Calculated properties

Q: What does PBEsol (partly with r²SCAN force constants) + T-matrix and Boltzmann transport give for the W_Si defect in 3C-SiC (space group #216) (+2 charge state, 1 × 10²⁰ defects per cm³, excluding phonon scattering by free carriers) (remark: the same calculation in r2SCAN missed its lab check on dopants that give free carriers; the defect's scattering is probably a little low; from a small supercell, whose images affect the defect strongly)?
A: The lattice thermal conductivity at room temperature with a boundary scattering length of 20 nm is 28.0 W/mK, the lattice thermal conductivity at room temperature with a boundary scattering length of 100 nm is 56.2 W/mK and the lattice thermal conductivity at room temperature with a boundary scattering length of 1000 nm is 81.2 W/mK.